DFT results

Hf5Ge3 (P63/mcm), r2SCAN structure
functional: r²SCAN + Boltzmann transport with a constant relaxation time
remark: this method missed its lab check on Hall coefficients for a constant mean free path
weak-field ordinary Hall coefficient at 295 K with the magnetic field along the a axis: -2.04 ×10⁻¹⁰ m³/C
ordinary part of the weak-field Hall coefficient at 295 K for H//c (RH < 0 if electron-like): 9.42 ×10⁻¹⁰ m³/C
orientation-averaged normal Hall coefficient at 295 K (low field, negative for n-type conduction): 1.78 ×10⁻¹⁰ m³/C

HfCo₆Ge₆ (P6/mmm), cell and coordinates from the r²SCAN meta-GGA
functional: r²SCAN + Boltzmann transport with a constant relaxation time
remark: this method missed its lab check on Hall coefficients for a constant mean free path; so anisotropic that a polycrystal's value can lie far from the mean
weak-field ordinary Hall coefficient at 295 K with the magnetic field along the a axis: 2.07 ×10⁻¹⁰ m³/C
ordinary part of the weak-field Hall coefficient at 295 K for H//c (RH < 0 if electron-like): 5.67 ×10⁻¹⁰ m³/C
orientation-averaged normal Hall coefficient at 295 K (low field, negative for n-type conduction): 3.27 ×10⁻¹⁰ m³/C

ZrRhGe (Pnma), relaxed using the r2SCAN functional, b the shortest axis and c the longest
functional: r²SCAN with spin–orbit coupling + Boltzmann transport with a constant relaxation time
remark: the same calculation in r2SCAN missed its lab check on Hall coefficients for a constant mean free path
weak-field ordinary Hall coefficient at 295 K with the magnetic field along the a axis: -0.626 ×10⁻¹⁰ m³/C
ordinary RH at 295 K (H ∥ b, low-field limit, negative if electron-like): 1.81 ×10⁻¹⁰ m³/C
ordinary part of the weak-field Hall coefficient at 295 K for H//c (RH < 0 if electron-like): 1.73 ×10⁻¹⁰ m³/C
orientation-averaged normal Hall coefficient at 295 K (low field, negative for n-type conduction): 0.974 ×10⁻¹⁰ m³/C

V₂H (I4₁/amd), cell and coordinates from the r²SCAN meta-GGA
functional: LAK + Boltzmann transport with a constant mean free path
remark: the same calculation in r2SCAN missed its lab check
weak-field ordinary Hall coefficient at 295 K with the magnetic field along the a axis: 1.54 ×10⁻¹⁰ m³/C
ordinary part of the weak-field Hall coefficient at 295 K for H//c (RH < 0 if electron-like): 1.42 ×10⁻¹⁰ m³/C
orientation-averaged normal Hall coefficient at 295 K (low field, negative for n-type conduction): 1.50 ×10⁻¹⁰ m³/C

Au₅Sn (R32), cell and coordinates from the r²SCAN meta-GGA
functional: HSE06 + Boltzmann transport with a constant relaxation time
remark: the same calculation in r2SCAN missed its lab check on Hall coefficients for a constant mean free path; the mean Hall coefficient's sign depends on the scattering that is assumed
weak-field ordinary Hall coefficient at 295 K with the magnetic field along the a axis: -0.728 ×10⁻¹⁰ m³/C
ordinary part of the weak-field Hall coefficient at 295 K for H//c (RH < 0 if electron-like): 0.782 ×10⁻¹⁰ m³/C
orientation-averaged normal Hall coefficient at 295 K (low field, negative for n-type conduction): -0.225 ×10⁻¹⁰ m³/C

Ca₂Pd₃Ge (R3̄m), cell and coordinates from the r²SCAN meta-GGA
functional: PBEsol + Boltzmann transport with a constant mean free path
remark: the same calculation in r2SCAN missed its lab check; a component's sign depends on the scattering that is assumed
weak-field ordinary Hall coefficient at 295 K with the magnetic field along the a axis: -4.03 ×10⁻¹⁰ m³/C
ordinary part of the weak-field Hall coefficient at 295 K for H//c (RH < 0 if electron-like): 0.599 ×10⁻¹⁰ m³/C
orientation-averaged normal Hall coefficient at 295 K (low field, negative for n-type conduction): -2.49 ×10⁻¹⁰ m³/C

MgNi₆Si₆ (P6/mmm), cell and coordinates from the r²SCAN meta-GGA
functional: PBEsol + Boltzmann transport with a constant relaxation time
remark: the same calculation in r2SCAN missed its lab check on Hall coefficients for a constant mean free path; a component's sign depends on the scattering that is assumed; so anisotropic that a polycrystal's value can lie far from the mean
weak-field ordinary Hall coefficient at 295 K with the magnetic field along the a axis: -1.83 ×10⁻¹⁰ m³/C
ordinary part of the weak-field Hall coefficient at 295 K for H//c (RH < 0 if electron-like): 0.390 ×10⁻¹⁰ m³/C
orientation-averaged normal Hall coefficient at 295 K (low field, negative for n-type conduction): -1.09 ×10⁻¹⁰ m³/C

Li5Tl2 (R-3m), r2SCAN structure
functional: r²SCAN with spin–orbit coupling + Boltzmann transport with a constant mean free path
remark: the same calculation in r2SCAN missed its lab check; a component's sign depends on the scattering that is assumed
weak-field ordinary Hall coefficient at 295 K with the magnetic field along the a axis: 0.126 ×10⁻¹⁰ m³/C
ordinary part of the weak-field Hall coefficient at 295 K for H//c (RH < 0 if electron-like): 1.46 ×10⁻¹⁰ m³/C
orientation-averaged normal Hall coefficient at 295 K (low field, negative for n-type conduction): 0.570 ×10⁻¹⁰ m³/C

La₅Cu₄P₄O₄Cl₂ (I4/mmm), cell and coordinates from the r²SCAN meta-GGA
functional: PBEsol + Boltzmann transport with a constant relaxation time
remark: the same calculation in r2SCAN missed its lab check on Hall coefficients for a constant mean free path; a component's sign depends on the scattering that is assumed; may not be converged; so anisotropic that a polycrystal's value can lie far from the mean; numerically unsure, as it hardly conducts in one direction
weak-field ordinary Hall coefficient at 295 K with the magnetic field along the a axis: 69.6 ×10⁻¹⁰ m³/C
ordinary part of the weak-field Hall coefficient at 295 K for H//c (RH < 0 if electron-like): -2.31 ×10⁻¹⁰ m³/C
orientation-averaged normal Hall coefficient at 295 K (low field, negative for n-type conduction): 45.6 ×10⁻¹⁰ m³/C

BaCu₆As₂ (P4/mmm), cell and coordinates from the r²SCAN meta-GGA
functional: r²SCAN with spin–orbit coupling + Boltzmann transport with a constant relaxation time
remark: the same calculation in r2SCAN missed its lab check on Hall coefficients for a constant mean free path
weak-field ordinary Hall coefficient at 295 K with the magnetic field along the a axis: 5.14 ×10⁻¹⁰ m³/C
ordinary part of the weak-field Hall coefficient at 295 K for H//c (RH < 0 if electron-like): -4.88 ×10⁻¹⁰ m³/C
orientation-averaged normal Hall coefficient at 295 K (low field, negative for n-type conduction): 1.80 ×10⁻¹⁰ m³/C

LuPt₂Si (Pnma), crystal structure from r²SCAN, lattice constants ordered c < b < a
functional: LAK + Boltzmann transport with a constant mean free path
remark: the same calculation in r2SCAN missed its lab check
weak-field ordinary Hall coefficient at 295 K with the magnetic field along the a axis: -2.23 ×10⁻¹⁰ m³/C
ordinary RH at 295 K (H ∥ b, low-field limit, negative if electron-like): -6.07 ×10⁻¹⁰ m³/C
ordinary part of the weak-field Hall coefficient at 295 K for H//c (RH < 0 if electron-like): -1.35 ×10⁻¹⁰ m³/C
orientation-averaged normal Hall coefficient at 295 K (low field, negative for n-type conduction): -3.22 ×10⁻¹⁰ m³/C

Ca₃Ni₇B₂ (R3̄m), cell and coordinates from the r²SCAN meta-GGA
functional: LAK + Boltzmann transport with a constant relaxation time
remark: the same calculation in r2SCAN missed its lab check on Hall coefficients for a constant mean free path; so anisotropic that a polycrystal's value can lie far from the mean
weak-field ordinary Hall coefficient at 295 K with the magnetic field along the a axis: -13.9 ×10⁻¹⁰ m³/C
ordinary part of the weak-field Hall coefficient at 295 K for H//c (RH < 0 if electron-like): 1.93 ×10⁻¹⁰ m³/C
orientation-averaged normal Hall coefficient at 295 K (low field, negative for n-type conduction): -8.60 ×10⁻¹⁰ m³/C

AlB2-type TaB₂ (P6/mmm)
functional: RPBE + Boltzmann transport with electron-phonon scattering
remark: the same calculation in r2SCAN missed its lab check on Hall coefficients for a constant mean free path
weak-field ordinary Hall coefficient at 295 K with the magnetic field along the a axis: -1.07 ×10⁻¹⁰ m³/C
ordinary part of the weak-field Hall coefficient at 295 K for H//c (RH < 0 if electron-like): -1.10 ×10⁻¹⁰ m³/C
orientation-averaged normal Hall coefficient at 295 K (low field, negative for n-type conduction): -1.08 ×10⁻¹⁰ m³/C
phonon-limited Hall mobility at 295 K from direction-averaged transport coefficients: 9.2 cm²/Vs

Ni₂ZnGe (Fm3̄m), cell and coordinates from the r²SCAN meta-GGA
functional: r²SCAN + Boltzmann transport with a constant relaxation time
remark: this method missed its lab check on Hall coefficients for a constant mean free path
ordinary Hall effect (OHE) coefficient at 295 K (weak field, negative for electrons): 0.500 ×10⁻¹⁰ m³/C

half-Heusler MgAuSn, cell and coordinates from the r²SCAN meta-GGA
functional: PBEsol + Boltzmann transport with a constant relaxation time
remark: the same calculation in r2SCAN missed its lab check on Hall coefficients for a constant mean free path
ordinary Hall effect (OHE) coefficient at 295 K (weak field, negative for electrons): 2.50 ×10⁻¹⁰ m³/C

C14 SrMg₂ (P6₃/mmc), cell and coordinates from the r²SCAN meta-GGA
functional: r²SCAN + Boltzmann transport with a constant mean free path
remark: this method missed its lab check
weak-field ordinary Hall coefficient at 295 K with the magnetic field along the a axis: 10.5 ×10⁻¹⁰ m³/C
ordinary part of the weak-field Hall coefficient at 295 K for H//c (RH < 0 if electron-like): 2.53 ×10⁻¹⁰ m³/C
orientation-averaged normal Hall coefficient at 295 K (low field, negative for n-type conduction): 7.85 ×10⁻¹⁰ m³/C